Calculated properties

Calculations on ordered Cd0.8Zn0.2Te in R3m with Boltzmann transport with scattering in proportion to the density of states (r²SCAN's bands fitted to HSE06's, with spin-orbit coupling) yield a p-type Seebeck coefficient S (p = 10²¹ cm⁻³, T = 600 K, τ⁻¹ ∝ DOS) of 21 uV/K.